First-principles data

Within LAK, the niobium aluminum carbide Nb3AlC (space group Pm-3m, cubic) is found to have a mean atomic volume of 16.2 Å³ per atom.